Task: estimate the HSE06 result for In12P6As3Bi2Sb (space group P1) (remark: doubtful: it includes the strain energy of another functional's geometry).
Answer: alloy formation enthalpy from the Cm parent compounds In4P2AsSb and In4P2AsBi 2.228 meV per atom